{"formula": "Ni5GaSe2", "case": "neutral point defect Se_Ga in a sheet, supercell size: 32 atoms, reference: pure elements", "xc": "DFT-PBEsol", "energy of formation [eV]": 1.84}
{"formula": "Ir3Ni", "sg": "P-6m2, No. 187", "case": "neutral point defect Ni_Ir (next to 9 Ir and 3 Ni), 36-site supercell, μ_Ir at the Ir-rich limit", "xc": "SevenNet-0 (machine-learned potential)", "energy of formation [eV]": 0.00}